Computed values

Calculations on RhAs2 [P21/c] with derived from HSE06, and from the study of doping limits (r2SCAN, against HSE06's band edges) yield a separation of the n-type and p-type Fermi-level pinning energies of 2.56 eV.